Within DFT (r2SCAN), Sc6SbS5 (No. 12) is found to have a 3d-projected electron count per Sc site in the occupied bands of 1.9, an E_F-referenced center of mass of the occupied Sc 3d partial DOS of -3.42 eV, a 5s-projected electron count per Sb site in the occupied bands of 1.5, an E_F-referenced center of mass of the occupied Sb 5s partial DOS of -10.34 eV, a 5p-projected electron count per Sb site in the occupied bands of 4.1 and an E_F-referenced center of mass of the occupied Sb 5p partial DOS of -3.04 eV.
Within DFT (r2SCAN), BaPd5As3 (No. 63) is found to have a nearest-neighbour bond length d(Pd–As) of 2.42 angstrom and a nearest-neighbour bond length d(Ba–As) of 3.42 angstrom.
Within DFT (r2SCAN), Mg2Ni4C (No. 141) is found to have an absorption cross section per unit volume of a small sphere in water from 400 to 700 nm of 23 μm²/μm³ and an absorption cross section per unit volume of a small sphere in water from 700 to 1350 nm of 6.0 μm²/μm³.
Within DFT (r2SCAN), Ca2Ni12P7 (P-6) is found to have a 3d-projected electron count per Ni site in the occupied bands of 8.9, an E_F-referenced center of mass of the occupied Ni 3d partial DOS of -2.48 eV, a 3p-projected electron count per P site in the occupied bands of 4.0 and an E_F-referenced center of mass of the occupied P 3p partial DOS of -5.24 eV.